Computed values

| crystal | space group | case | method | result |
|---|---|---|---|---|
| tetragonal Au8AgZn5 | I-4, No. 82 | indium dopant on a zinc site (site 1 of 2), 1 out of 10 | mTASK | density of states within about 0.4 eV of the Fermi energy 0.244 states/eV per atom |
| tetragonal NbPd(110) slab | P4/mmm, No. 123 | 5.9 Å thin film | GGA-PBEsol | density of states within about 0.2 eV of the Fermi energy 0.894 states/eV per atom |
| trigonal ordered TaMoS1.5Se2.5 | P3m1, No. 156 | neutral selenium monovacancy (site 1 of 5), 48-atom supercell | rVV10 | density of states within about 0.4 eV of the Fermi energy 0.457 states/eV per atom |
| monoclinic Li2PbSnS2Se2 | C2, No. 5 | arsenic dopant on a sulfur site, 1 out of 8 | GGA-PBEsol | ΔE_sub 2.24 eV |